DFT results

monoclinic HfO2(010) between TiN(001) electrodes with 7.5 more O per nm², Hf atom (bonded to 6 O at 1.94 to 2.23 Å; 2.9 Å from the defect's centre; 3.0 Å into the monoclinic HfO2(010) from the electrode's outer plane) at H on O's site (2.0 Å into the monoclinic HfO2(010) from the electrode's outer plane) in a stack by r2SCAN ΔSCF (remark: atoms' shifts narrowly missed their lab check; one small model of the interface; includes a wider rearrangement of the stack; atoms move off their sites; the frozen core made Hf's shifts 21% too large in test molecules) → change in the same atom's Hf 4f binding energy on introducing the defect 0.02 eV
substitutional H at the Ir site 0.6 Å below the Si-terminated IrSi(011) surface, axes b < a < c, H sits at the side of the vacancy, whose formation is included by r2SCAN+rVV10 on rescaled rev-vdW-DF2 geometries (remark: the same calculation in rev-vdW-DF2 missed its lab check on pure metals; metastable, as the impurity lies lower away from the site) → substitutional energy of H in place of Ir (H from ½ H₂ gas, Ir to bulk Ir) 1.82 eV, energy of segregation from the corresponding site 3.5 Å deep to this site (negative if favorable) 0.18 eV
regular Hf atom (as a self-trapping site) near the interface of HfO2/nitrided SiO2 on Si(001), 0.5 Å into the amorphous SiO2 from interface 3, the second interface of SiO2 with HfO2, at a site bonded to 2 N + 3 O by r²SCAN (remark: one site in one model; shallow levels aren't counted) → thermodynamically stable charge state across the entire band gap of Si 0.00 e
Ir (Fm-3m), adsorbed atomic H on the (111) surface, unreconstructed, with the B step (close-packed, with a triangular microfacet), on the vicinal (332) surface with terraces 12.5 Å wide, one H per 8.1 Å of step, with H in the terrace's middle, in an fcc hollow, bonded to 3 Ir of the terrace by PBEsol → vertical distance above the unrelaxed terrace plane 0.98 Å, minimum H-Ir distance 1.90 Å
clean Si(001)-(2×1) surface, band of the symmetric B-H stretch of BH2 bonded to two Ge (one mode per cell) at the reacting site after the step BH3(g) → BH2* + H* (at the two atoms of one dimer (bare Ge and bare Ge)), 2.4 nm² cell by r2SCAN+rVV10 (remark: not checked against measurements; the product may have lower forms) → infrared intensity I_⊥ (per cell, field perpendicular to the surface plane) 17 km/mol
cubic Y2O3 (Ia-3), Co on Y's site, charge -2, spin 1, on the Y site with 6 O at a mean 2.28 Å, about C1 symmetry, nucleus: Co with 3 O at 2.01 to 2.09 Å, part of the defect and with the most spin by HSE06 (remark: transition-metal guests' couplings missed their lab check; the orbital term is left out, and may be large) → one-third of the trace of the ⁵⁹Co hyperfine tensor -351 MHz, ⁵⁹Co anisotropic HFCC T (A_∥ = a_iso + 2T) -59.4 MHz
amorphous form of HfF₄, ligand transfer F* + BBr3 → Br* + BFBr2, which hands Br to a top Hf atom (originally bonded to 6 F), 1.39 nm² cell by rev-vdW-DF2//r2SCAN+rVV10 (remark: r2SCAN+rVV10 missed its lab check on barriers; a more strongly bound state lies off this path; one site of one small amorphous model) → largest cumulative energy rise from any state to a later one on the reaction and desorption pathway 0.07 eV
normal-density SiO₂ continuous random network generated by bond switching, reaction Si-O + H2 → Si-H + H-O of one molecule with one Si-O bond, at one 1.62 Å bond picked for a low transition state, with the attacked Si bonded to 4 O, and the leaving O to 2 Si at an angle of 122° to the bond by r2SCAN+rVV10 (remark: this method missed its lab check on reaction energies; the glass is a bond-switching model; the attacked bond doesn't fully break) → Gibbs energy of reaction Δ_rG (25 °C, all partial pressures 1 bar) 1.58 eV, Gibbs energy of reaction Δ_rG (400 °C, all partial pressures 1 bar) 2.08 eV, Gibbs energy of reaction Δ_rG (900 °C, all partial pressures 1 bar) 2.74 eV
non-crystalline Ga-Zn oxide of metal composition Ga:Zn = 1:2, Zn atom (bonded to 4 O; 2.57 Å from the defect) at interstitial H (charge -1; as a hydroxyl; nearest metals Zn at 2.5 Å, Zn at 2.6 Å, Ga at 2.7 Å, Zn at 2.7 Å and Ga at 2.7 Å) by LAK on r2SCAN geometries (remark: such values missed their lab check; a learned potential made the glass; metals trap two of the electrons, and in HSE06 such forms are almost never as stable as charge +1; includes a lasting rearrangement of the glass) → nuclear quadrupole coupling constant C_Q of ⁶⁷Zn -10.4 MHz
non-crystalline In-Ga oxide of metal composition In:Ga = 3:1, In atom (bonded to 6 O at 2.05 to 2.49 Å), defect-free, quenched sample 7 by HSE06 on r2SCAN geometries (remark: such values missed their lab check, which had only other elements; a learned potential made the glass) → C_Q(¹¹⁵In) -217 MHz
extra Rh atom in organosilicate glass (SiCOH) with CH₂ as a quarter of its bridges, charge 0, mean over cells by HSE06 on r2SCAN geometries (remark: not checked against measurements; the glass is a bond-switching model) → barrier for 10 Å migration out of its deepest site 1.11 eV
Cl interstitial in amorphous In₂O₃ by HISS (remark: a learned potential made the glass; not checked against measurements; a lower hop is often missed; one hop doesn't show how mobile it is) → standard deviation across sites of the lowest single-hop activation energy of Cl, charge -1 0.60 eV
rutile tin dioxide (P4₂/mnm, no. 136), Pt_Sn center, charge +1, spin 1/2, about D2h symmetry, nucleus: O with 1 Pt at 1.94 Å and 2 Sn at 2.16 Å, 1.94 Å from the atom with the most spin, mean of 2 alike by HSE06 → ¹⁷O A-tensor eigenvalue of smallest magnitude 13.4 MHz, ¹⁷O HFC principal value A_ii (second largest in magnitude) 15.0 MHz, ¹⁷O A-tensor eigenvalue of largest magnitude -88.5 MHz, core contribution to the ¹⁷O Fermi contact term 29.0 MHz
bare Au(111), Mo atom (in Cl4Mo; bonded to 4 Cl, and to 2 Au of the surface) of the adsorbed product of the step MoCl5 → MoCl4* + Cl*, coverage 0.86 per nm² by PBEsol ΔSCF on r2SCAN+rVV10 geometries (remark: not checked against measurements; the real surface's full reconstruction is left out; the product may have lower forms; about the mean of a spin-split line; less sure for a transition metal in a compound) → Mo 3d5/2 core-level shift vs. Mo bonded to 6 C in gaseous molybdenum hexacarbonyl (adsorbate-free surface work function added) -1.02 eV
monoclinic hafnium oxide (P2₁/c, no. 14), Sc_Hf–N_O pair, in its lowest form at each charge by r²SCAN (remark: the pair may not be bound; its two charges lie on unlike sites or axes; not checked against measurements) → ε(+/2−) − E_v 1.33 eV, pressure coefficient of ε(+1/-2) − E_V 7 meV/GPa, pressure coefficient of the (+1/-2) transition level relative to the conduction band, as depth below the CBM -2 meV/GPa
hexagonal zinc oxide (P6₃mc, no. 186), wurtzite structure, under a constant hydrostatic pressure of 8 GPa, in tension along [2-1-10], other stresses relaxed, stress and strain counted from the hydrostatic state by r²SCAN → ε_trans along [0001] at ε_axial = +1% -0.3 %, ε_trans along [0001] at ε_axial = +2.5% -0.8 %, ε_trans along [0001] at ε_axial = +5% -1.7 %, ε_trans along [0001] at ε_axial = +7.5% -2.6 %, ε_trans along [0001] at ε_axial = +10% -3.6 %, ε_trans along [0001] at ε_axial = +12.5% -4.9 %